DFT-HSE06 run on Ta on Mo's site in free-standing monolayer MoS2 (2H) under 2% biaxial compression (remark: such sites, shapes and spins missed their lab check) finished: distance from the Ta atom to its nearest neighbour, S (charge -1) = 2.42 Å, Bader charge of the Ta atom (charge -1) = 1.84 e